Formula; Symmetry; System; Theory; Remark; Result
La2Ni2Pd4B; I4/mmm; -; r2SCAN meta-GGA; -; DOS within ~0.4 eV of EF 0.399 states/eV per atom
Co2Pt; -; (110) thin film, about 7 Å thick ({100} on the underlying cubic axes), with Fe for the outermost Co; DFT (PBEsol); -; vacuum work function 5.04 eV
ilmenite ZnSnO3; -; (10-11) surface, 8.7 Å film; r²SCAN+D3(BJ)-ATM; -; ionization potential 7.02 eV
Hf6VSb2; P31m; neutral V-on-Sb antisite, 27-atom cell; HSE06 hybrid DFT; -; DOS within ~0.4 eV of EF 0.606 states/eV per atom
InGaAlP3; Pm, monoclinic; Sb_Ga (site 1 of 2), 1 in 4; r2SCAN meta-GGA; doubtful; substitutional energy 2.82 eV
ordered AlP0.5As0.5; Pca2_1, orthorhombic; Al_As^0, 32-atom cell; r²SCAN+D3(BJ); -; "calculated largest gap near EF 0.486 eV; calculated E_LUMO − E_HOMO 0.486 eV"
La5Bi4Sb; Immm, orthorhombic; -; DFT (PBEsol); -; cell volume per atom 34.9 Å³ per atom
Ta5Sn; -; (010) thin film, about 14 Å thick ({110} on the underlying cubic axes), with W for the outermost Ta; HSE06 hybrid DFT; -; DOS within ~0.2 eV of EF 0.514 states/eV per atom
In4Hf2SnO12; P1, triclinic; -; r2SCAN meta-GGA; -; cell volume per atom 12.3 Å³ per atom
LaAu2ZnAl2; C2/m; -; r2SCAN meta-GGA; -; DOS within ~0.4 eV of EF 0.440 states/eV per atom
VPt3; P6_3/mmc, hexagonal; (0001) surface, 8.9 Å film; HSE06 hybrid DFT; -; "DOS within ~0.2 eV of EF 0.512 states/eV per atom; near-EF spin polarization 28.62 %; largest atomic spin magnetic moment 2.005 μ_B"
Co2FeAl; Fm-3m, cubic; In_Co, 1 in 16; DFT (PBEsol); -; "near-EF spin polarization -32.42 %; total spin magnetic moment of the cell 39.21 μ_B; largest atomic spin magnetic moment 2.724 μ_B"